| Compound | Symmetry | Case | Method | Result |
|---|---|---|---|---|
| RaTa8O14 | Pbam | temperature: 600, bands: hse06, carriers: holes, doping: 19 | phonons at Γ and the response to a field (r2SCAN) | static permittivity, as AMSET was given it 24.4; polar phonon's effective energy 57 meV |
| schafarzikite-type MgSb$_{2}$O$_{4}$ | - | - | DFT-HSE06 | calculated least direct gap 3.42 eV; calculated band gap with spin-orbit coupling 3.40 eV |